2H-AlN, Be-C pair (Be_Al–C_N), charge +1, spin 1/2, about Cs symmetry, nucleus: Al with 3 N at 1.86 to 1.88 Å and 1 C at 1.94 Å, 1.94 Å from the atom with the most spin
functional: PBEsol on HSE06 geometries
remark: this charge is never the stable one
²⁷Al quadrupolar coupling constant: 3.79 MHz
Voronoi spin population of the atom: 0.010 electrons

θ-Al2O3, N-vacancy pair (N_O–Vac_Al), charge -3, spin 1/2, on the Al site with 4 O at a mean 1.77 Å and the O site with 3 Al at a mean 1.83 Å, about Cs symmetry, nucleus: Al with 6 O at 1.84 to 1.97 Å, part of the defect, 3.87 Å from the atom with the most spin
functional: r²SCAN on HSE06 geometries
²⁷Al quadrupolar coupling constant: 4.90 MHz
Voronoi spin population of the atom: 0.000 electrons